Simulation summary

hexagonal Pd-Ag-Au-In compound Pd2AgAu3In3 in P-62m by r2SCAN meta-GGA => 4d orbital population per Pd atom (occupied states) 9.4, palladium 4d band centre (filled states only, Fermi level at zero) -2.90 eV, 4d orbital population per Ag atom (occupied states) 9.8, silver 4d band centre (filled states only, Fermi level at zero) -5.07 eV, 5d orbital population per Au atom (occupied states) 9.7, gold 5d band centre (filled states only, Fermi level at zero) -4.70 eV
triclinic Cs2AgAsSe4 in P-1 by r²SCAN+rVV10 => 4p orbital population per As atom (occupied states) 2.9, 4p orbital population per Se atom (occupied states) 4.7, occupied Se 4p band centre relative to the VBM -1.87 eV
monoclinic La-Au-Al compound La2Au7Al3 in P2/m by r2SCAN meta-GGA => 5d orbital population per La atom (occupied states) 2.2, lanthanum 5d band centre (filled states only, Fermi level at zero) -2.73 eV, 4f orbital population per La atom (occupied states) 0.2, lanthanum 4f band centre (filled states only, Fermi level at zero) -2.43 eV, 5d orbital population per Au atom (occupied states) 9.6, gold 5d band centre (filled states only, Fermi level at zero) -5.08 eV
orthorhombic barium manganese selenide (BaMn2Se3) in Cmcm by r²SCAN+rVV10 => 5p orbital population per Ba atom (occupied states) 6.0, occupied Ba 5p band centre relative to the VBM -13.17 eV, 3d orbital population per Mn atom (occupied states) 5.4, occupied Mn 3d band centre relative to the VBM -3.10 eV, 4p orbital population per Se atom (occupied states) 5.2, occupied Se 4p band centre relative to the VBM -2.77 eV